DFT results

Q: What does vdW-DF2 give for La2RuAgC (P4/mmm)?
A: The C33 is 257.8 GPa, the C44 is 14.75 GPa, the ν_VRH is 0.326, the aggregate compressional wave velocity VP is 4.225 km/s, the transverse acoustic velocity vT in polycrystalline form is 2.145 km/s and the ΘD (elastic) is 247.5 K.

Q: What does DFT-PBEsol give for Nb₃C₂P (P6₃/mmc)?
A: The mean density of states in a window of roughly ±0.4 eV centred on EF is 0.448 states/eV per atom, the Voigt–Reuss–Hill shear modulus is 158.8 GPa, the E_VRH is 397.4 GPa, the C11 is 434.4 GPa, the C12 is 138.9 GPa and the C13 is 206.8 GPa.

Q: What does DFT-r2SCAN give for intermetallic PdNiSn₄ (P4/mmm)?
A: The ρab (phonon-limited, 300 K) is 11.41 μΩ·cm, the 300 K lattice-scattering resistivity along c is 11.78 μΩ·cm, the electron-phonon coupling constant λ is 0.367 and the mean free path le of conduction electrons at 300 K is 11.21 nm.

Task: estimate the DFT-HSE06 result for In₂B₃N₂Sb₃ (Imm2).
Answer: average volume per atom 17.8 Å³ per atom

Task: estimate the HISS result for intermetallic Hf₂Zr₂Al₃ (P6/mmm).
Answer: lowest zone-center optical phonon frequency (negative if imaginary) 116.9 cm⁻¹

Task: estimate the N12 result for Al3PAs2 (Pmm2).
Answer: hole effective mass mh* harmonically averaged over directions 0.396 m_e

Q: What does MACE-MPA-0 (machine-learned potential) give for intermetallic Sc₄MgAg (P4/mmm)?
A: The compression modulus is 50 GPa.

Q: What does optB86b-vdW give for Au₂InAlSe₄ (gold indium aluminum selenide) (I4̄)?
A: The computed VBM–CBM gap is 0.00 eV.

Q: What does DFT-r2SCAN give for intermetallic Y₃Ga (P4/mmm)?
A: The theoretical density is 4.920 g/cm³, the average nearest-neighbor distance is 3.202 Å, the unit-cell parameter a is 3.531 Å, the cell parameter along the c axis is 9.108 Å and the average nearest-neighbor distance at the 8-coordinate Ga site is 3.093 Å.

Task: estimate the Hartree-Fock result for CuIn₂PSe₂ (I4̄m2).
Answer: computed VBM–CBM gap 7.03 eV

Task: estimate the PET-OMat-S (machine-learned potential) result for Ta₂Ti₃CN₄ (P6̄m2).
Answer: compression modulus 272 GPa

Q: What does optB88-vdW give for Pb₄HgSe₃Te₂ (R3m)?
A: The lowest zone-center optical phonon frequency (negative if imaginary) is 14.38 cm⁻¹.

Task: estimate the DFT-r2SCAN result for ordered FeSn₁.₅Si₀.₅ (I4mm).
Answer: average volume per atom 18.8 Å³ per atom

Q: What does DFT-r2SCAN give for K₂CaHfS₄ (potassium calcium hafnium sulfide) (P2/m)?
A: The formation energy per atom is -1.92 eV/atom.

Task: estimate the DFT-PBEsol result for Zn₃CdO₂S₂ (C2) ((001)-plane biaxial strain: +3%, cell clamped out of plane).
Answer: computed VBM–CBM gap 0.68 eV

Task: estimate the DFT-r2SCAN result for RuCoPbO6 (P312) (at 6 GPa).
Answer: average volume per atom 10.8 Å³ per atom